First-principles data

We ran rev-vdW-DF2 on the reaction Hf(N(CH3)2)3Cp(NH)* → Hf(N(CH3)2)2Cp(NH)* + N(CH3)2* on Hf/N-terminated HfN(100) and found that its Hf-N bond length in the transition state (breaking bond) is 3.78 angstrom, its ν$_{imag}$ of the transition state (magnitude, slab frozen) is 145 1/cm, its total net Bader charge of the adsorbed species in the TS geometry is -1.60 e and its ZPE correction to the forward barrier is -0.05 eV.